With DFT (LDA), we obtain for Na$_{2}$LiRhH$_{6}$ in P$\bar{3}$m1, trigonal a C$_{13}$ of -3.71 GPa, a C$_{33}$ of 69.72 GPa, a C$_{44}$ of 6.26 GPa, a Voigt-Reuss-Hill Poisson ratio ν$_{VRH}$ of 0.211, a polycrystalline longitudinal elastic wave velocity v$_{l}$ of 4.092 km s⁻¹ and a v$_{t}$ (polycrystal) of 2.477 km s⁻¹.
Calculations on RuRh8 in I4/mmm with DFT-r2SCAN yield a heat of formation of 0.00 eV per atom.